First-principles data

zinc-blende SiGe [F-43m]
functional: optB88-vdW
bulk modulus K: 71 GPa

ZrTiSe2Te2, sheet, +1.5% biaxial strain in its plane
functional: DFT (PBE)
remark: doubtful
workfunction: 4.95 eV

TaVN2 [P-6]
functional: RPBE
remark: doubtful: it includes the strain energy of another functional's geometry
formation enthalpy: -0.88 eV atom⁻¹

TaNb4C5 [C2/m], uniaxial [010] strain of +1.5%
functional: DFT (PBEsol)
volume per atom: 11.1 A^3/atom